First-principles data

formula & space group & case & theory & remark & result & experiment \\
\hline
OI-hafnium oxide & - & - & DFT-PBE & doubtful: it includes the strain energy of another functional's geometry & enthalpy of formation -3.61 eV/atom & HfO2 (phase not stated): formation enthalpy = -271 kcal/mol, or -3.92 eV/atom (298 K) \\
Sr-In-Sn compound SrInSn & #194 & - & LAK & doubtful: it includes the strain energy of another functional's geometry & enthalpy of formation -0.52 eV/atom & - \\
Co-Ni-Cu compound Co3NiCu2 & #12 & (1 0 0) surface, 4.1 Å film & DFT-PBE & - & mean nearest-neighbour (NN) spacing 2.405 Å; geometric slab thickness excluding atomic radii 2.361 Å; shortest interatomic distance d_min 2.347 Å & - \\
HfTi5C3N3 & #6 & - & DFT-PBE & - & lattice constant a 5.332 Å; b lattice parameter 3.076 Å; c 7.529 Å & - \\
ordered Sn0.625Ge0.125Si0.25 & #8 & - & DFT-PBE & - & mass per unit volume 4.909 g/cc; mean nearest-neighbour (NN) spacing 2.667 Å; lattice constant a 14.66 Å; b lattice parameter 4.416 Å; c 7.663 Å; angle β between the conventional lattice vectors a and c 99.98 ° & - \\
CeZrO2S2 & #160 & - & PBE+D3(BJ) & - & incompressibility 51 GPa & - \\
α-quartz germanium dioxide(0001) surface & - & 5.8 Å film & HSEsol & - & ionization potential 9.42 eV & - \\
CsRb6Na5O12 & Pmm2 & - & DFT-PBEsol & - & mean atomic volume 18.7 Å^3/atom & - \\
Nb4TaC4N & #38 & - & DFT-PBE & - & mean atomic volume 11.4 Å^3/atom & - \\
zinc blende gallium nitride(1 1 0) surface & - & 4.8 Å film & PW91 & - & ionization potential 5.62 eV & GaN (P63mc): ionisation energy = 7.5 eV (p-type; sum of electron affinity and band gap) \\
InGaP2 & Pmn21 & (100) surface, 8.0 Å film & DFT-PBE & - & CBM depth below vacuum 3.71 eV & - \\
HfPtSe3Te & Pm & - & DFT-PBEsol & - & density of states N(E) averaged over approximately E_F ± 0.4 eV 0.203 states/eV per atom & - \\
Th-Au compound ThAu & #63 & - & r2SCAN+SOC & - & density of states N(E) averaged over approximately E_F ± 0.4 eV 0.938 states/eV per atom & - \\
ordered Sn0.2Si0.8 & #12 & - & DFT (LDA) & - & calculated E_g 0.28 eV & - \\
Ta2NbN3 & Pmm2 & neutral Ta vacancy (site 3 of 3), 24-atom cell, from the pure elements & DFT-PBE & doubtful: it includes the strain energy of another functional's geometry & defect formation enthalpy ΔH_f 4.89 eV & - \\
InGaAsSb & P3m1 & - & DFT-PBE & - & density of states N(E) averaged over approximately E_F ± 0.4 eV 0.123 states/eV per atom & - \\
Si2CGe & #186 & neutral missing silicon atom (4-fold site), 32-atom cell, from the pure elements & DFT-r2SCAN & doubtful: it includes the strain energy of another functional's geometry & defect formation enthalpy ΔH_f -0.05 eV & - \\
lithium chloride(11-20) surface & #186 & 5.9 Å film & vdW-DF-cx & - & CBM depth below vacuum 1.35 eV & - \\
ordered Sn0.5Ge0.5SSe & #6 & - & r2SCAN+rVV10 & - & calculated E_g (direct) 0.621 eV & - \\
ordered Ga0.5Al0.25In0.25As0.75Sb0.25 & #25 & - & DFT-PBEsol & - & mass per unit volume 5.128 g/cc; mean nearest-neighbour (NN) spacing 2.508 Å; lattice constant a 4.142 Å; b lattice parameter 8.348 Å; c 5.878 Å; average distance d_avg from Al to the 4 nearest atoms 2.481 Å & - \\
Li2ZnCl4 & I41/amd & S substituting for Cl, 1 in 16 & mBJ & doubtful & M_tot per cell 1 μB; maximum site-projected spin moment 0.605 μB & - \\
sodium bismuth selenide NaBiSe2 & #227 & (0 0 1) surface, 6.0 Å film & MACE-MPA-0 (machine-learned potential) & - & surface energy 0.19 J m-2 & - \\
ruthenium nickel silicide RuNiSi & #189 & (10-10) surface, 11.5 Å film & DFT-PBEsol & - & calculated E_g 0.00 eV & - \\
B33 HfNi(0 0 1) surface & - & 4.1 Å film & SevenNet-0 (machine-learned potential) & - & surface energy 1.89 J m-2 & - \\
zinc metaphosphate(0 0 1) surface & #15 & 7.1 Å film & RPBE & - & ionization potential 6.45 eV & - \\
Cs2PtCl3F3 & Fmm2 & - & DFT-PBEsol & doubtful & hole eff. mass (directional harmonic avg.) 2.715 m_e & - \\
strontium copper arsenide SrCu2As2 & #139 & (1 0 1) surface, 7.7 Å film & DFT-r2SCAN & - & work function 4.79 eV & - \\
AlGa2P3O12 & #5 & - & DFT-PBE & - & enthalpy of formation -2.30 eV/atom & - \\
ordered Hf0.5Ti0.5Si(1 1 0) surface & #11 & 15.1 Å film & PW91 & doubtful: it includes the strain energy of another functional's geometry & surface energy 2.12 J m-2 & - \\
ordered BiSbSe1.5Te1.5 & #8 & - & PET-MAD-S 1.6+D3(BJ) (machine-learned potential) & - & mean atomic volume 30.8 Å^3/atom & - \\
ordered MoS0.75Te1.25 & #6 & bromine-for-sulfur substitution (site 1 of 3), 1 in 6 & rev-vdW-DF2 & - & calculated widest DOS gap near the Fermi level E_F 0.375 eV; calculated ε(lowest unoccupied) − ε(highest occupied) 0.000 eV & - \\
ordered Sc0.25In0.25Al0.5N & #10 & neutral missing scandium atom, 32-atom cell & DFT-PBEsol & - & mean radial displacement of the defect's first coordination shell (positive outward) 0.124 Å; largest host-atom relaxation distance 0.130 Å & - \\